Task: estimate the PET-OMat-S (machine-learned potential) result for CuGaO2 [Pna21] (-1% biaxial strain in the (100) plane).
Answer: energy relative to the unstrained structure 1.272 meV atom⁻¹ and direction-averaged in-plane stress σip (positive for tension) -1.633 GPa

Task: estimate the PBEsol result for ScTaSbP [P6̄m2].
Answer: DOS within ~0.4 eV of EF 0.443 states/eV per atom

Task: estimate the r²SCAN+rVV10 result for rock-salt germanium carbide (remark: doubtful: it includes the strain energy of another functional's geometry).
Answer: structural energy difference relative to the Cm form 509.7 meV atom⁻¹

Q: What does PBE give for SnSiO4 [Fmmm]?
A: The volume is 23 Å^3/atom.

Q: What does PBEsol+SOC give for PtCu₃ [C2/m] ((100)-plane biaxial strain: -2.25%)?
A: The DOS within ~0.2 eV of EF is 0.407 states/eV per atom and the Fermi-surface average of vF is 5.764 10⁵ m/s.

Task: estimate the PET-MAD-S 1.6 (machine-learned potential) result for Al6As5Sb [P3m1] (+0.5% biaxial strain in the (0001) plane).
Answer: energy relative to the unstrained structure 0.486 meV atom⁻¹ and direction-averaged in-plane stress σip (positive for tension) 0.674 GPa

Task: estimate the PBE+rVV10L result for Hf₂CrN₃ [P3̄m1] ((0001) biaxial strain, ε∥ = +4.5%, ε⊥ = 0).
Answer: DOS within ~0.2 eV of EF 0.417 states/eV per atom, spin polarization near the Fermi level -0.60 %, largest single-site spin moment (m_max) 1.950 Bohr magnetons, energy relative to the unstrained structure 78.02 meV atom⁻¹ and direction-averaged in-plane stress σip (positive for tension) 23.83 GPa

Task: estimate the SevenNet-l3i5 (machine-learned potential) result for Ti₄W₂AlSn [R3̄m].
Answer: bulk modulus 152 GPa